Calculated properties

| compound | space group | system | functional | remark | computed smallest direct gap [eV] |
|---|---|---|---|---|---|
| ordered In0.8Ga0.2P0.8As0.2 | I-4m2 | at 0.5 GPa | HSE06 | - | 1.276 |
| ordered WS0.75Se1.25 | P3m1 | +2.4% biaxial strain in the (0001) plane, other dimensions held | TASK | doubtful: the gap is so narrow that the bands may be crossed or inverted | 0.386 |
| Al2BAs3 | P3m1 | - | MN12-SX | - | 1.198 |
| CdCN2 (cadmium carbodiimide) | R-3m | +0.75% uniaxial strain along [1-100] | r2SCAN | - | 2.748 |
| CsSbS2 | R-3m | - | DD-RSH-CAM | - | 2.028 |
| scheelite-type calcium wolframate | - | - | HSE06 | - | 5.711 |
| YAuSe2 | R-3m | - | HSEsol | - | 3.119 |
| zinc metasilicate ilmenite | - | at 2.5 GPa | HISS | - | 7.566 |
| tetragonal scheelite bismuth orthovanadate | - | +2% uniaxial strain along [001] | evGW0@r2SCAN | - | 3.880 |
| GeFBr | C2/m | - | HSE06 | - | 3.732 |
| ZnSiN2 (zinc silicon nitride) | R3m | -1% biaxial strain in the (10-10) plane | ωB97X | - | 7.317 |
| SnNb2O6 | C2/c | -4.5% biaxial strain in the (001) plane, other dimensions held | optB86b-vdW | - | 1.544 |